Computed values

crystal, symmetry, system, method, remark, result
Si(110):H (1 H per top Si), -, "etch step (*Si)(*SiH)2Si• + F2(g) → (*Si)(*SiH)2SiF + F(g) (the dangling bond taking F from F2), 1.25 nm² surface cell", HSE06-D3(BJ)//r²SCAN+rVV10 with a ωB97M-V cluster correction, r2SCAN+rVV10 missed its lab check on barriers; no saddle was found; other bonds change too; semilocal DFT tends to lower or remove radicals' barriers, "effective barrier (largest energy rise from an earlier to a later state along the pathway, including desorption) 3.60 eV"
SrF2(111) surface, -, "reaction Sr(OCH3)* + F* + CH3OH(g) → Sr(OCH3)2* + HF(g) at a top Sr atom (originally bonded to 7 F), 1.29 nm² surface cell", HSE06-D3(BJ)//r²SCAN+rVV10, not checked against measurements, energy of reaction for ligand uptake 0.80 eV
corundum (Al2O3), -, "Zn atom occupying an Al lattice site paired with a Zn atom occupying an Al lattice site, charge 0, spin 1, about Ci symmetry, nucleus: O with 2 Al at 1.85 to 1.94 Å and 2 Zn at 1.98 to 2.16 Å, with the most spin, mean of 2 alike", r²SCAN on HSE06 geometries, "HSE06, which gave the structure, may spread the hole too far; in a test radical the isotropic part was over 25% off the all-electron value", "¹⁷O Fermi contact term -27.0 MHz; axial component of the ¹⁷O hyperfine tensor, (A∥ − A_iso)/2 -34.5 MHz"
monoclinic Ga2O3, -, "Si atom occupying a Ga lattice site paired with a Li atom occupying a Ga lattice site, charge -1, on the Ga site with 4 O at 1.84 to 1.87 Å and the Ga site with 6 O at 1.94 to 2.07 Å, atom: Li with 6 O at 2.00 to 2.25 Å, part of the defect", PBEsol ΔSCF on r²SCAN geometries, "such values missed their lab check, which had only other elements", Li 1s XPS chemical shift vs. Li on the Ga site (q = -2) 0.52 eV
amorphous SiO2 with 4.1×10¹⁴ F atoms/cm², -, "ligand transfer F* + HCOOH → HCOO* + HF, which hands HCOO to a top Si atom (originally bonded to 3 O and 1 F), 1.45 nm² surface cell", RPBE//r²SCAN+rVV10, "not checked against measurements; one patch of a glass that a learned potential made; the surface is metastable, as it has a lower form", "reactant adsorption energy before reaction (negative means binding) 0.21 eV; E_rxn, isolated reactants to isolated products 0.74 eV; reaction energy before product desorption, relative to the separated reactants 0.59 eV; desorption energy of the volatile product 0.14 eV"
transition state for hydrolysis of the Zr-O bond of the Zr(OH)3-OZr(OH)3 cluster model of ZrO2 in water, -, "3 further explicit waters, in pure water, hydrolysis; at this point: Zr-O breaks", ωB97M-V/SMD//B3LYP-D4, -, Zr-O Wiberg bond order (bond to the leaving group) 0.10; intrinsic atomic orbital (IAO) charge of the departing oxygen -0.69 e
hexagonal La2O3, P-3m1, "O vacancy paired with an Al atom occupying a La lattice site, charge +1, spin 1/2, on the O site with 6 La at a mean 2.73 Å, about Cs symmetry, nucleus: O with 1 Al at 1.80 Å and 3 La at 2.52 to 2.68 Å, 5.4 Å from the atom with the most spin, mean of 2 alike", r²SCAN on HSE06 geometries, in a test radical the isotropic part was over 25% off the all-electron value, "¹⁷O Fermi contact term -7.71 MHz; axial component of the ¹⁷O hyperfine tensor, (A∥ − A_iso)/2 -1.65 MHz"
interstitial O near the interface of SiO2 on the polar faces of 4H-SiC, -, "2.0 Å into the amorphous SiO2 from interface 2, the C face, (000-1), of 4H-SiC against SiO2, bonded to 1 O + 1 Si at charge 0, bonded to 2 Si at charge -2", HSE06, one site in one model; its rebonding leaves an atom further out short of a bond; its depth differs with its charge; this method missed its lab check; includes rebonding, "vertical -1-to-0 level measured from the valence band maximum of 4H-SiC 0.08 eV; relaxation energy after the vertical transition from charge -1 to 0 1.11 eV; total mass-weighted displacement, 0/-1 12.4 amu^½ Å"
cubic Y2O3, Ia-3, "Al on Y's site next to a vacancy of O, charge -1, spin 1/2, on the Y site with 6 O at a mean 2.28 Å, about C1 symmetry, nucleus: O with 4 Y at 2.24 to 2.34 Å, 6.18 Å from the atom with the most spin", DD-PBE0 on HSE06 geometries, -, "¹⁷O Fermi contact term -8.59 MHz; axial component of the ¹⁷O hyperfine tensor, (A∥ − A_iso)/2 -1.17 MHz; ¹⁷O quadrupole coupling constant -0.63 MHz; integrated spin magnetization in the atom's Voronoi volume 0.009 electrons"
Ag-doped tetragonal (P42/nmc) Hf0.5Zr0.5O2 with Ag on 6.25% of cation sites and compensating vacancies on 4.69% of O sites, -, "0 GPa, Hf15Zr15Ag2O61 quasirandom supercell, single configuration", PBEsol, "the same calculation in r2SCAN+rVV10 missed its lab check; the tetragonal cell is distorted, and is tetragonal only on average", total energy relative to the ferroelectric orthorhombic phase (Pca21) -17.1 meV per formula unit
amorphous phase of InGaZnO4 (3 K/ps quench), -, "In atom (bonded to 6 O; to 7 O without the defect; 3.25 Å from the defect) at an O vacancy (charge +2; the missing O was bonded to 2 In and 1 Ga; nearest metals Ga at 2.3 Å, In at 2.5 Å, Zn at 2.6 Å, In at 2.9 Å and Zn at 3.2 Å)", r2SCAN, "such values missed their lab check, which had only other elements; a learned potential made the glass; includes a lasting rearrangement of the glass", quadrupole coupling constant C_Q of ¹¹⁵In -80 MHz; ηQ 0.45
Al4Sb3As, P-43m, "Pb atom occupying an Al lattice site, ordered alloy", DD-RSH-CAM, "spin-orbit coupling matters here, and is left out; this method missed its lab check", transition level ε(+/0) measured from the VBM 1.06 eV; transition level ε(+/0) measured down from the CBM 0.41 eV; transition level ε(0/-) measured from the VBM 1.34 eV; transition level ε(0/-) measured down from the CBM 0.13 eV
AlAs, F-43m, "undissociated screw dislocation, Burgers vector 1/2⟨110⟩, line along ⟨110⟩, core structure: glide set, reconstructed with a double period, dipole array with cores 20 Å apart", r2SCAN, "this method missed its lab check; the lowest core is split in two, so its energy depends on the cell; the structures' cores lie at unlike spacings", relative core energy ΔE_core (vs the r2SCAN ground-state core) 0.047 eV/Å
"F interstitial in an a-HfO2/a-SiO2 stack sandwiched between TiN(001) electrodes, with an excess of 1.7 O atoms per nm²", -, "2.6 Å inside the electrode from interface 1 (with the amorphous HfO2), 8.6×10¹³ per cm²", LAK, one site in one model, Bader partial charge of F -0.84 e
the aqueous half-reaction [Sn(C6H4O2)(OH)3(H2O)]⁻ + 2 H⁺ + 2 e⁻ ⇌ [Sn(C6H4O2)(OH)]⁻ + 3 H2O, -, "ligand, in any protonation state: catecholate", ωB97M-V/SMD//B3LYP-D4 with 12 explicit outer waters plus a DLPNO-CCSD(T) correction found without them, the method's mean absolute error on like measurements is 0.08 V, standard-state reduction potential referenced to SHE 0.01 V
V2AlC, P6_3/mmc, "O bound to the Al vacancy, O neighboring 2 Al and 2 V, vacancy creation included, reference states: O2(g) for added O, elemental aluminum for removed Al", PBEsol on rescaled r²SCAN geometries, not checked against measurements, heat of solution without zero-point correction -0.62 eV; ZPE-corrected solution energy (ZPE from r2SCAN) -0.58 eV